First-principles data

[HSE06] KPb [I41/acd]: calculated least direct gap = 0.99 eV
[r2SCAN] Li2ZnMnF6 [R3, rhombohedral]: bulk modulus = 72 GPa